According to r²SCAN, Zr2PtAu3 [P4mm, #99] has a DOS at the Fermi level (SOC included) of 0.31 per eV per atom.

At the r²SCAN level, CsAu2F7 [C2/c, #15] shows a main component Vzz of the EFG tensor at Cs of -2.01 ×10²¹ V/m², a η of the EFG at Cs of 0.78, a magnitude of the Cs quadrupole coupling constant of 0.167 MHz and a maximum cesium nuclear quadrupole resonance (NQR) frequency of 0.033 MHz.

At the r²SCAN level, CeCdTl [P63/mmc, #194] shows a normalized volume derivative of the magnetic moment, (V/M)(dM/dV) of -0.01 and an inverse volume compressibility of 50.2 GPa.

At the r²SCAN level, CaLa2Pd4Ga3 [P-4m2, #115] shows a reflectance at 450 nm of 39 %, a reflectance at 550 nm of 49 %, a reflectance at 633 nm of 50 % and a reflectance at 650 nm of 53 %.

At the r²SCAN level, Sr6Ag5Ga [Immm] shows a CIE 1976 lightness of 70, an a* coordinate in CIELAB color space of 1, a yellowness (b*) of -9 and a C*ab of 9.

At the r²SCAN level, Ti4VGe3 [I4/mcm] shows a density of states at the Fermi level of 0.54 per eV per atom.

At the r²SCAN level, Cu5Ga [C2/m, #12] shows a N_3d(EF) of Cu in states/(eV·Cu atom) of 0.10, a N_4s(EF) of Ga in states/(eV·Ga atom) of 0.087 and a N_4p(EF) of Ga in states/(eV·Ga atom) of 0.47.

At the r²SCAN level, HfPtGa [P-62c] shows an atomic volume of 17.2 Å³ per atom.

According to r²SCAN+rVV10, Cs3SnPSe7 [P-1, #2] has an electron DOS mass mde of 1.8 m_0, an effective density of states at the conduction band edge at room temperature of 5.9e+19 per cm³, a gap to the next-higher conduction band of 0.10 eV, a mh* of 18 m_0, a m*_DOS,h of 9.9 m_0 and a hole effective density of states (Nv) at room temperature of 7.8e+20 per cm³.

At the r²SCAN+U level, Cs2UF6 [Immm] shows an enthalpy of formation of -3.64 eV per atom.

At the r²SCAN level, VMoAs4 [Cm, #8] (remark: metallic, and in good metals electrons carry most of the heat) shows a Pugh's ductility index (B/G) of 1.40, a vl of 5.94 km s⁻¹, a transverse speed of sound of 3.59 km s⁻¹, a Debye sound velocity vD of 3.97 km s⁻¹, a Debye temperature θD of 463 K and a minimum lattice contribution to the thermal conductivity of 1.1 W/(m K).

At the r²SCAN+U level, Ca2Fe(BO3)2 [P-1, #2] shows an enthalpy of formation of -2.81 eV per atom.

According to r²SCAN, Sc3S2 [R-3m, #166] has a real relative permittivity (n² − k²) at 633 nm of -6.4 and an Im(ε) at 633 nm of 10.

At the r²SCAN level, Y3PtSi3 [C2/m, #12] shows an interband contribution to ε2 at 3 eV of 14 and an interband contribution to ε2 at 5 eV of 9.1.

At the r²SCAN level, Na2LiScF6 [P21/c, #14] shows an enthalpy of formation of -3.54 eV per atom.

At the r²SCAN level, Mg7Ga4 [P-6m2, #187] shows a C_abs/V of a small sphere in water (400–700 nm) of 7.3 μm²/μm³ and a C_abs/V of a small sphere in water (700–1350 nm) of 2.9 μm²/μm³.